First-principles data

Crystal	System	Theory	Remark	Shortest bond length Mo-Mo [Å]	Longest bond length Mo-Mo [Å]	Shortest bond length Mo-C (to the adsorbate) [Å]	Longest bond length Mo-C (to the adsorbate) [Å]
clean Mo(110) surface	surface Mo atom (bonded to 10 Mo, and to 2 C of the adsorbate; 0.1 Å above the adsorbate-free surface's top heavy atom) beside the adsorbed product of the step aniline → NHPh* + H* (aniline dissociates at a bond to H), θ = 0.89 nm⁻²	r²SCAN+rVV10	the product may have lower forms	2.70	3.19	2.25	2.64